Compound & System & Theory & Remark & on-site spring constant k_min of copper in the most compliant direction [eV/Å²] & Cu self-force constant in the principal direction of intermediate stiffness [eV/Å²] & Largest eigenvalue of the on-site force-constant matrix of Cu [eV/Å²] \\
\hline
zinc-blende silicon carbide & Cu substituting for Si (Cu_Si), net charge: -1, number of unpaired electrons: 2 & HSE06 & rough, as its electronic state depends on the k-points & 8.4 & 8.4 & 13.0 \\